| compound | space group | system | functional | result |
|---|---|---|---|---|
| 4H-SiC | P63mc | P on Si's site next to a vacancy of Si, 4H polytype, charge -1, Cs symmetry, atom: the defect's P, with 4 C as neighbours | r2SCAN | Einstein frequency along the stiffest axis (all other atoms fixed) 584 cm^-1; Einstein wavenumber along the intermediate principal axis (all other atoms fixed) 505 cm^-1; lowest principal Einstein frequency of the atom with the rest of the lattice held fixed 470 cm^-1 |
| alpha-Al2O3 | R-3c | Ca on Al's site next to N on O's site, charge 0, C1 symmetry, atom: the defect's N, with 1 O, 3 Al and 1 Ca as neighbours | r2SCAN | Einstein frequency along the stiffest axis (all other atoms fixed) 766 cm^-1; Einstein wavenumber along the intermediate principal axis (all other atoms fixed) 678 cm^-1; lowest principal Einstein frequency of the atom with the rest of the lattice held fixed 655 cm^-1 |
| monoclinic HfO2 | P21/c | S on O's site next to Sr on Hf's site, charge +2, at a 3-fold site of O, C1 symmetry, atom: the defect's S, with 2 O, 4 Hf and 1 Sr as neighbours | RPBE at r2SCAN's lattice | Einstein frequency along the stiffest axis (all other atoms fixed) 533 cm^-1 |